Computed values

oxidative attack of H2O2 on the Si–Si bond of Si(SiH3)3–SiH3 (a cluster representing silicon) in water, 3 further explicit waters, etchant at 1 mol/L, multistep oxidation by PBE0-D3(BJ)/SMD//B3LYP-D4 (remark: this method missed its lab check; in ωB97M-V/SMD it lies below a neighboring minimum, so is no barrier from that side) -> Gibbs energy of the first transition state relative to the separated reactants (Si-O forms and 2 H transfers, 25 °C) 96.4 kJ/mol
Si–N bond cleavage by aqueous NH2O⁻ in the silicon nitride cluster model Si(NHSiH3)2F-NHSiH3, 3 further explicit waters, etchant at 1 mol/L, associative path by ωB97M-V/C-PCM//B3LYP-D4 (remark: this method missed its lab check; the vibrations don't confirm a saddle) -> Gibbs energy of the first transition state relative to the separated reactants (Si-O forms, 25 °C) 28.6 kJ/mol
aqueous cleavage of the Si-O bond of Si(OH)-O at a corner of the cube Si8O12, whose other corners bear H (a cluster model of SiO2) by HF, 3 further explicit waters, etchant at 1 mol/L, associative path by LC-ωPBE-D3(BJ)/SMD//B3LYP-D4 (remark: this method missed its lab check; in ωB97M-V/SMD it lies below a neighboring minimum, so is no barrier from that side) -> Gibbs energy of the first transition state relative to the separated reactants (Si-F forms, 25 °C) 26.5 kJ/mol
oxidative attack of H2O2 on the Si–Si bond of Si(SiH3)2(OH)–SiH3 (a cluster representing silicon) in water, 2 further explicit waters, etchant at 1 mol/L, multistep oxidation by ωB97M-V/C-PCM//B3LYP-D4 (remark: this method missed its lab check; in ωB97M-V/SMD it lies below a neighboring minimum, so is no barrier from that side) -> Gibbs energy of the first transition state relative to the separated reactants (Si-O forms and 2 H transfers, 25 °C) 96.0 kJ/mol
aqueous reaction in which HF breaks the Ge-Ge bond of the Ge model cluster GeH(OH)2-GeH3, 3 further explicit waters, etchant at 1 mol/L, associative path by r2SCAN-D4/SMD//B3LYP-D4 (remark: this method missed its lab check; in ωB97M-V/SMD it lies below a neighboring minimum, so is no barrier from that side) -> Gibbs energy of the first transition state relative to the separated reactants (Ge-F forms and 2 H transfers, 25 °C) 43.7 kJ/mol, Gibbs energy of the third transition state relative to the separated reactants (H transfer, 25 °C) 114.4 kJ/mol
F⁻-induced Si-O bond rupture with NH4⁺ present in the SiF3-OSiH3 cluster model of SiO2 in aqueous media, 3 further explicit waters, etchant at 1 mol/L, its parts already together, associative path by LC-ωPBE-D3(BJ)/SMD//B3LYP-D4 (remark: this method missed its lab check; no saddle was found, so a constrained structure stands in for it; in ωB97M-V/SMD it lies below a neighboring minimum, so is no barrier from that side) -> Gibbs energy of the first transition state relative to the separated reactants (Si-F forms, 25 °C) 25.8 kJ/mol
Si–N bond cleavage by aqueous HF2⁻ in the silicon nitride cluster model SiF3-NHSiH3, 3 further explicit waters, etchant at 1 mol/L, associative path by DLPNO-CCSD(T)/CBS//B3LYP-D4 plus ωB97M-V/SMD solvation (remark: this method missed its lab check; the vibrations don't confirm a saddle) -> Gibbs energy of the first transition state relative to the separated reactants (Si-F forms, 25 °C) 25.1 kJ/mol
aqueous oxidation of the Si-Si bond of SiH2(OH)-SiH2PH2 (a cluster model of phosphorus-doped silicon) by H2O2, 3 further explicit waters, etchant at 1 mol/L, multistep oxidation by r2SCAN-D4/SMD//B3LYP-D4 (remark: this method missed its lab check; in ωB97M-V/SMD it lies below a neighboring minimum, so is no barrier from that side) -> Gibbs energy of the first transition state relative to the separated reactants (Si-O forms and H transfer, 25 °C) 58.9 kJ/mol
aqueous oxidation of the Si-Si bond of SiH2(OH)-SiH2PH2 (a cluster model of phosphorus-doped silicon) by peracetic acid, 3 further explicit waters, etchant at 1 mol/L, multistep oxidation by LC-ωPBE-D3(BJ)/SMD//B3LYP-D4 (remark: this method missed its lab check; in ωB97M-V/SMD it lies below a neighboring minimum, so is no barrier from that side) -> Gibbs energy of the first transition state relative to the separated reactants (Si-O forms and 2 H transfers, 25 °C) 71.5 kJ/mol
the aqueous cleavage of the Si-O bond of Si(OSiH3)2(OH)-OSiH3 (a cluster model of SiO2) by H2O2 (keeping its O-O bond), 3 further explicit waters, etchant at 1 mol/L, associative path by r2SCAN-D4/SMD//B3LYP-D4 (remark: this method missed its lab check; in ωB97M-V/SMD it lies below a neighboring minimum, so is no barrier from that side) -> Gibbs energy of the first transition state relative to the separated reactants (Si-O forms and H transfer, 25 °C) 61.3 kJ/mol
Si–H bond cleavage in Si(SiH3)2(OH)-H (Si cluster model) by H2O in aqueous solution, 3 further explicit waters, in pure water, associative path by ωB97M-V/SMD//B3LYP-D4 (remark: this method missed its lab check; in ωB97M-V/SMD it lies below a neighboring minimum, so is no barrier from that side) -> Gibbs energy of the first transition state relative to the separated reactants (Si-O forms and 2 H transfers, 25 °C) 91.0 kJ/mol
F⁻-mediated aqueous-phase reaction of H2O with the silicon cluster model SiH2(SiH3)-SiH3 that breaks the Si–Si bond, 3 further explicit waters, etchant at 1 mol/L, direct path with no adduct by LC-ωPBE-D3(BJ)/SMD//B3LYP-D4 (remark: this method missed its lab check; no saddle was found, so a constrained structure stands in for it) -> Gibbs energy of the first transition state relative to the separated reactants (Si-O forms, Si-Si breaks and H transfer, 25 °C) 127.6 kJ/mol
H3O⁺-mediated Si–N hydrolysis in the SiN_x cluster model Si(NH2)F2-NH2 in aqueous acid, 3 further explicit waters, etchant at 1 mol/L, associative path by ωB97M-V/C-PCM//B3LYP-D4 (remark: this method missed its lab check; no saddle was found, so a constrained structure stands in for it; in ωB97M-V/SMD it lies below a neighboring minimum, so is no barrier from that side) -> Gibbs energy of the first transition state relative to the separated reactants (Si-O forms, 25 °C) 22.2 kJ/mol
aqueous cleavage of the Si-H bond of SiH(SiH3)2-H (a cluster model of silicon) by HF with acetic acid, 3 further explicit waters, etchant at 1 mol/L, its parts already together, associative path by PBE0-D3(BJ)/SMD//B3LYP-D4 (remark: this method missed its lab check; in ωB97M-V/SMD it lies below a neighboring minimum, so is no barrier from that side) -> Gibbs energy of the first transition state relative to the separated reactants (Si-F forms and 3 H transfers, 25 °C) 81.4 kJ/mol, Gibbs energy of the second transition state relative to the separated reactants (Si-H breaks and 2 H transfers, 25 °C) 76.5 kJ/mol
the aqueous cleavage of the Si-N bond of SiF3-N(SiH3)2 (a cluster model of silicon nitride) by water, 3 further explicit waters, in pure water, associative path by DLPNO-CCSD(T)/CBS//B3LYP-D4 plus ωB97M-V/SMD solvation (remark: this method missed its lab check; no saddle was found, so a constrained structure stands in for it) -> Gibbs energy of the first transition state relative to the separated reactants (Si-O forms and H transfer, 25 °C) 33.0 kJ/mol